LiSe$_8$ in #12
functional: rVV10
computed band-gap energy: 0.00 eV

AlHf$_2$C in #160, at the lattice parameters of Hf$_2$GaC
functional: HSE
computed band-gap energy: 0.00 eV

TaC in #63
functional: GGA-PBEsol
lowest zone-center optical phonon frequency (negative if imaginary): 143.5 1/cm

ZnMgRb$_2$F$_6$ in #225
functional: GGA-PBEsol
VRH shear modulus G: 41.29 GPa
polycrystalline Young's modulus (Hill): 104.9 GPa
elastic tensor component C$_{11}$: 126.5 GPa
elastic tensor component C$_{12}$: 51.25 GPa
elastic tensor component C$_{44}$: 43.91 GPa